DFT results

compound & space group & system & functional & remark & result \\
\hline
V2CuAl & P4/mmm & neutral Cu-on-V antisite, 32-atom cell & r2SCAN+D3(BJ)-ATM & - & density of electronic states g(E) within roughly 0.4 eV on either side of the Fermi level 0.721 states/eV per atom \\
CuPd$_2$Mg$_5$ & Pbam & - & r2SCAN & - & density of electronic states g(E) within roughly 0.4 eV on either side of the Fermi level 0.315 states/eV per atom \\
MnCo2Pb & Fm-3m & - & WC & - & density of electronic states g(E) within roughly 0.4 eV on either side of the Fermi level 0.510 states/eV per atom; electron spin polarization in an energy window around E$_F$ 34.64 %; maximum local spin moment 3.118 μ_B; magnetocrystalline anisotropy energy (positive for an easy axis) 0.000 meV/atom; E$_{MCA}$/V (easy axis positive) 0.000 MJ/m³; m$_L$ (most magnetic element) 0.037 μ_B \\
Sn$_6$AsTe$_3$S$_2$ & C2/m & - & vdW-DF-cx & - & density of electronic states g(E) within roughly 0.4 eV on either side of the Fermi level 0.332 states/eV per atom \\
Cu$_3$SbSe$_4$ & I$\bar{4}$2m & Hf$_{\mathrm{Sb}}$, 1 out of 4 & vdW-DF3-opt2 & - & density of electronic states g(E) within roughly 0.4 eV on either side of the Fermi level 0.425 states/eV per atom \\
VNbF$_6$ & Fm$\bar{3}$m & Zr$_{\mathrm{Nb}}$, 1 out of 4 & PBEsol & not the ground state & density of electronic states g(E) within roughly 0.4 eV on either side of the Fermi level 0.589 states/eV per atom; electron spin polarization in an energy window around E$_F$ -25.33 %; M$_{tot}$ per cell 8.997 μ_B; maximum local spin moment 2.117 μ_B \\
Pd$_4$Sc$_5$Si$_6$ & Immm & Ag$_{\mathrm{Pd}}$, doped with 25% silver & r2SCAN+D3(BJ) & doubtful: the average over energy may be far from the value at the Fermi level itself, and can even change the other way & density of electronic states g(E) within roughly 0.4 eV on either side of the Fermi level 0.318 states/eV per atom \\
Mo$_2$TiHfN$_2$ & Pm & neutral Mo$_{\mathrm{Hf}}$, 24-atom simulation cell & SCAN & - & density of electronic states g(E) within roughly 0.4 eV on either side of the Fermi level 0.494 states/eV per atom \\
BaIr2In9 & P6/mmm & Ru substituting for Ir, 1 in 4 & HSE06 & - & density of electronic states g(E) within roughly 0.4 eV on either side of the Fermi level 0.181 states/eV per atom \\
Bi$_4$Ba$_3$Li$_4$ & C2/m & Sb$_{\mathrm{Bi}}$ (6-fold site), 1 out of 12 & HSE06 & - & density of electronic states g(E) within roughly 0.4 eV on either side of the Fermi level 0.109 states/eV per atom \\
ZnCuHf & P31m & Mg$_{\mathrm{Zn}}$, 1 out of 9 & LDA & - & density of electronic states g(E) within roughly 0.4 eV on either side of the Fermi level 0.664 states/eV per atom \\
Zn$_2$IrTi & F$\bar{4}$3m & - & TM & - & density of electronic states g(E) within roughly 0.4 eV on either side of the Fermi level 0.647 states/eV per atom \\
MoWNbSe$_6$ & Cm & N$_{\mathrm{Se}}$ (site 3 of 6), 1 out of 18 & GFN1-xTB (tight binding) & doubtful: it relaxed to a cell whose proportions differ from the given one's by over 8% & density of electronic states g(E) within roughly 0.4 eV on either side of the Fermi level 0.661 states/eV per atom \\
Ti2Rh & I4/mmm & Lu substituting for Ti, 1 in 18 & rev-vdW-DF2 & - & density of electronic states g(E) within roughly 0.4 eV on either side of the Fermi level 0.735 states/eV per atom \\
Zn$_{11}$Ca & I4$_1$/amd & Ag$_{\mathrm{Zn}}$ (site 1 of 3), 1 out of 22 & r2SCAN+D4 & - & density of electronic states g(E) within roughly 0.4 eV on either side of the Fermi level 0.191 states/eV per atom \\
CoFeMn$_2$N$_4$ & I$\bar{4}$ & Mg$_{\mathrm{Mn}}$ (site 1 of 2), 1 out of 8 & GAM & - & density of electronic states g(E) within roughly 0.4 eV on either side of the Fermi level 0.716 states/eV per atom \\
AlGa$_2$CuSr & I$\bar{4}$m2 & - & HSE06 & - & density of electronic states g(E) within roughly 0.4 eV on either side of the Fermi level 0.301 states/eV per atom \\
PtCo$_3$W$_2$Ti$_2$Si$_8$ & C2/m & - & r2SCAN & - & density of electronic states g(E) within roughly 0.4 eV on either side of the Fermi level 0.527 states/eV per atom \\
YZrZn4 & F-43m & neutral Y vacancy, 24-atom cell & r2SCAN+SOC & - & density of electronic states g(E) within roughly 0.4 eV on either side of the Fermi level 0.744 states/eV per atom \\
SnCu$_4$Ag & F$\bar{4}$3m & neutral Ag$_{\mathrm{Cu}}$, 24-atom simulation cell & LDA & - & density of electronic states g(E) within roughly 0.4 eV on either side of the Fermi level 0.365 states/eV per atom \\
NbTi$_4$HfN$_6$ & Pm & - & TASK & - & density of electronic states g(E) within roughly 0.4 eV on either side of the Fermi level 0.377 states/eV per atom \\
ReNbS$_2$Te$_2$ & Imm2 & - & SCAN+rVV10 & - & density of electronic states g(E) within roughly 0.4 eV on either side of the Fermi level 0.500 states/eV per atom \\
FeN$_2$ & Pnnm & Zn$_{\mathrm{Fe}}$, 1 out of 8 & PBEsol & - & density of electronic states g(E) within roughly 0.4 eV on either side of the Fermi level 0.716 states/eV per atom \\
FeCoScSi$_2$ & I$\bar{4}$m2 & Mn$_{\mathrm{Fe}}$, 1 out of 5 & r2SCAN & - & density of electronic states g(E) within roughly 0.4 eV on either side of the Fermi level 0.502 states/eV per atom; electron spin polarization in an energy window around E$_F$ -8.69 %; M$_{tot}$ per cell 2.915 μ_B; maximum local spin moment 2.902 μ_B \\
SnNi$_6$Pt & P$\bar{6}$m2 & - & HSE06 & doubtful: the cells may be in different spin or electronic states, so their differences needn't come from the stated change & density of electronic states g(E) within roughly 0.4 eV on either side of the Fermi level 0.435 states/eV per atom; electron spin polarization in an energy window around E$_F$ -38.84 %; maximum local spin moment 0.785 μ_B \\
B2 AlIr & Pm$\bar{3}$m & Ge$_{\mathrm{Ir}}$, 1 out of 16 & HSE06 & - & density of electronic states g(E) within roughly 0.4 eV on either side of the Fermi level 0.141 states/eV per atom \\
MgYAlGe2 & P3m1 & Li substituting for Mg, 11.1% Li & TM & - & density of electronic states g(E) within roughly 0.4 eV on either side of the Fermi level 0.177 states/eV per atom \\
Cr3Si-type SnMo$_3$ & - & Ta$_{\mathrm{Mo}}$, 1 out of 24 & optB86b-vdW & - & density of electronic states g(E) within roughly 0.4 eV on either side of the Fermi level 0.582 states/eV per atom \\
In$_3$Pt$_2$RhMg$_3$ & P31m & neutral In$_{\mathrm{Pt}}$, 54-atom simulation cell & PBEsol & - & density of electronic states g(E) within roughly 0.4 eV on either side of the Fermi level 0.402 states/eV per atom \\
AgPdBa & P$\bar{6}$m2 & Pt$_{\mathrm{Ag}}$, 1 out of 12 & HSE06 & - & density of electronic states g(E) within roughly 0.4 eV on either side of the Fermi level 0.283 states/eV per atom \\
PtLa$_8$As$_3$Te$_4$ & R$\bar{3}$m & neutral Te$_{\mathrm{i}}$, 32-atom simulation cell & TM & - & density of electronic states g(E) within roughly 0.4 eV on either side of the Fermi level 0.514 states/eV per atom \\
Zn$_4$Ni$_2$Ir & I4/mmm & - & vdW-DF-C09 & - & density of electronic states g(E) within roughly 0.4 eV on either side of the Fermi level 0.361 states/eV per atom \\